crystal & symmetry & system & functional & remark & result & experiment \\
\hline
rock salt calcium sulfide & Fm-3m, No. 225 & P = 4 GPa & hybrid DFT (HSE06) & - & calculated smallest direct gap 4.367 eV & CaS (Fm-3m) at ambient pressure: smallest direct gap = 5.3 eV \\
3C-silicon carbide & F-43m, No. 216 & [001], [110] shear strain component = +5.4% & PBE0 & - & calculated band gap 2.63 eV & unstrained SiC (β (cubic, diamond-type), F-43m): band gap = 2.2 eV \\
hexagonal hafnium diboride & - & uniaxial strain ∥ [0001]: -1.6% & DFT-PBEsol & - & phonon-limited resistivity at 300 K 4.6 μΩ cm & unstrained HfB2 (hexagonal, P6/mmm): resistivity = 8.8 μΩ cm (298 K) \\
VMoC$_2$ & P-3m1, No. 164 & - & PW91 & doubtful: it includes the strain energy of another functional's geometry & energy of formation -0.14 eV/atom & - \\
GaAuPdSb & P3m1, No. 156 & - & DFT-PBEsol & without LO-TO splitting & top optical phonon 189 cm-1 & - \\
zinc blende ZnTe & - & -0.5% equibiaxial strain in (001) & WC & - & mean electron mass 0.08 m_e & unstrained ZnTe (F-43m): electron mass = 0.12 m_e (average weighted mass) \\
fcc Ca & Fm-3m & - & DFT-PBEsol & - & density of states within about 0.2 eV of the Fermi level 1.291 states/eV per atom; mean Fermi velocity 3.660 10⁵ m/s; Drude plasma energy (mean over directions) 4.097 eV; resistivity times mean free path, ρλ (mean over directions) 11.90 10⁻¹⁶ Ω m² & - \\
ordered Sc$_{0.5}$Al$_{0.5}$N & R3m, No. 160 & - & rSCAN & doubtful & mean electron mass 1.90 m_e & - \\
2H-MoSSe & P6$_3$mc, No. 186 & -1% equibiaxial strain in (0001) & rev-vdW-DF2 & - & volume 18.8 Å³/atom & - \\
ordered Ga$_{0.5}$Al$_{0.5}$As & P3m1, No. 156 & uniaxial strain ∥ [0001]: +1.2% & PET-OMAD-S (machine-learned potential) & - & mean lattice thermal conductivity at 300 K 29.33 W/(m K); lattice thermal conductivity across the c axis at 300 K 31.36 W/(m K); lattice thermal conductivity along the c axis at 300 K 25.26 W/(m K); mean lattice thermal conductivity at 300 K with a single isotope of each element 29.73 W/(m K) & unstrained Ga0.5Al0.5As (alloy, F-43m): thermal conductivity = 11 W/(m K) (alloy) \\
MoVTaP$_3$ & P3m1, No. 156 & - & DFT (r2SCAN) & - & lowest optical phonon at the zone centre (negative if imaginary) 145.6 cm⁻¹ & - \\
KSnP & P63mc & - & DFT-PBEsol & doubtful & mean electron mass 0.31 m_e & - \\